Simulation summary

TS for the gas-phase reaction MoOCl4 + CH3C(O)OH → MoO(CH3C(O)O)Cl3 + HCl, a protolysis, on the singlet surface / ωB97X-D3(BJ) / magnitude of the imaginary frequency: 28 cm-1 / total Hirshfeld charge on the first reactant's atoms: 0.05 e